Computed values

WTi2O6 (space group C2) / r2SCAN / density of states within about 0.2 eV of the Fermi level: 0.216 states/eV per atom / spin polarisation near the Fermi level: 71.13 % / largest spin moment on one atom: 0.851 μB
GaAl₄As₄Sb (space group Imm2), -0.75% isotropic strain within the (001) plane / PBEsol / mean electron effective mass: 0.13 electron masses
Nb₂TiTa₂C₅ (niobium titanium tantalum carbide) (space group R3m) / SevenNet-l3i5 (machine-learned potential) / formation energy: -0.66 eV per atom
MgVO₂ (magnesium vanadium oxide) (space group C2/m) / HSE06 / volume: 9.6 Å³ per atom